With r2SCAN, we obtain for Al4S4SeTe (space group Imm2, #44) a volume of 25 Å³/atom.
With LDA, we obtain for AlGa5N6 (space group P3m1, #156) a volume of 11 Å³/atom.
Calculations on AgCuSb (space group F-43m) (-3% biaxial strain in the (001) plane) with HSE06 yield a volume of 19 Å³/atom.
Calculations on Bi2CdSr2 (space group Cmc21, #36) with r2SCAN yield a volume of 36 Å³/atom.